DFT results

| crystal | symmetry | functional | result |
|---|---|---|---|
| Hf3InP | No. 63 | r²SCAN | electrons per atom (filled shells, Hf 5d) 3.1; band centre from the Fermi level (filled shells, Hf 5d) -2.24 eV; electrons per atom (filled shells, In 5s) 1.1; band centre from the Fermi level (filled shells, In 5s) -6.18 eV; electrons per atom (filled shells, In 5p) 2.5; band centre from the Fermi level (filled shells, In 5p) -2.40 eV |
| Ba3ZrRu2O9 | No. 194 | HSE06 | hole mass in the heaviest direction 2.5 m_e; hole density of states mass 1.4 m_e; effective density of valence states at 300 K 4e+19 per cm³ |
| V6NiAu | No. 200 | r²SCAN | permittivity at 633 nm (ε1) -8.6; permittivity at 633 nm (ε2) 36 |
| Tl3PuS3 | No. 11 | r2SCAN+rVV10 | nearest neighbours (Pu–S) 2.76 Å; nearest neighbours (Tl–S) 2.92 Å |
| Au2PtIn | No. 123 | r²SCAN | interband ε2 (0.5 eV) 14; interband ε2 (0.75 eV) 14; interband ε2 (1 eV) 23; interband ε2 (1.25 eV) 19; interband ε2 (1.5 eV) 14; interband ε2 (2 eV) 15 |
| ScRh4CuAl2 | No. 123 | r²SCAN | plasma frequency 4.01 eV; rms Fermi velocity 4.80 ×10⁵ m/s; resistivity times mean free path 15.7 ×10⁻¹⁶ Ω m²; lowest plasma frequency 3.75 eV; highest plasma frequency 4.13 eV; resistivity times mean free path along best axis 14.9 ×10⁻¹⁶ Ω m² |
| BaCaZn | No. 129 | r2SCAN+rVV10 | interband ε2 (3 eV) 4.7; interband ε2 (5 eV) 3.0 |
| La2AcPuO8 | No. 10 | r2SCAN shifted to the HSE06 gap | refractive index at long wavelengths 2.32; electronic permittivity 5.38; refractive index at 589 nm 2.54; birefringence at long wavelengths 0.232; birefringence at 589 nm 0.278; onset of direct absorption at 1 per μm 2.41 eV |